an adlayer of AlCl on Ru(0001) (1.02 nm² cell) was studied in rev-vdW-DF2 (remark: not checked against measurements; the surface itself rearranges), where its ΔE_ads per adsorbate (mean, 12.8 nm^-2, negative = exothermic) equals -2.67 eV.